{"compound": "ordered Ba₀.₅Sr₀.₅CoO₃", "space_group": "P6̄m2", "method": "r²SCAN", "remark": "the magnetic order is undecided", "largest atom-resolved magnetic moment [μ_B]": 0.76, "magnetization [T]": 0.19, "absolute value of the spin polarization at E_F [%]": 100, "lowest energy among non-FM spin configurations, referenced to FM [meV per magnetic atom]": 4}